Calculated properties

At the r2SCAN+U level, CuPd2O4 (Fd-3m) shows an average net Bader charge per Cu atom of 0.88 e, an average net Bader charge per Pd atom of 1.32 e and an average net Bader charge per O atom of -0.88 e.
According to r2SCAN, Cd4Te3O11(TeO3) (P-1) has an average net Bader charge per Cd atom of 1.40 e, an average net Bader charge per Te atom of 2.91 e and an average net Bader charge per O atom of -1.23 e.
At the r2SCAN level, Hf3NbFe8 (R3m) shows an average net Bader charge per Hf atom of 1.34 e, an average net Bader charge per Nb atom of 0.75 e and an average net Bader charge per Fe atom of -0.60 e.
According to r2SCAN+rVV10, K3BiP2S8 (P2_12_12_1) has an average net Bader charge per K atom of 0.85 e, an average net Bader charge per Bi atom of 1.41 e, an average net Bader charge per P atom of 1.71 e and an average net Bader charge per S atom of -0.92 e.